SiH3I adsorbed on C49 TiSi2(021) with Si termination (a < c < b setting) by rev-vdW-DF2 (remark: some starts fell apart, so it may be short-lived) => shortest Si-Ti distance (adsorbate Si, surface Ti) 3.00 Å, shortest H-Ti distance (adsorbate H, surface Ti) 1.90 Å, length of the longest Si-H bond within the adsorbed species 1.56 Å, Si–I bond distance in the adsorbate 2.48 Å